First-principles data

Formula; Space group; System; Method; Energy relative to the Pm ordering [meV per atom]
monoclinic In3GaTeSe2S; #8; ordered Cm structure with 0% unlike-atom pairs; HSE06+D3; 14.02